Computed values

## AlGaN2 (100) [wurtzite (11-20)] on TiS3 (001)
r2SCAN+rVV10 results
work of separation: 0.43 J/m²
shortest distance across: 2.68 Å
interface dipole: 0.49 eV